Task: estimate the r²SCAN result for Zr3N4 (Pnma, No. 62).
Answer: root-mean-square displacement of zirconium atoms along a at 298 K 0.066 Å, square root of the b-axis mean-square displacement of Zr at 298 K 0.061 Å, u_rms of Zr along c at 298 K 0.061 Å, root-mean-square displacement of nitrogen atoms along a at 298 K 0.072 Å, square root of the b-axis mean-square displacement of N at 298 K 0.067 Å and u_rms of N along c at 298 K 0.069 Å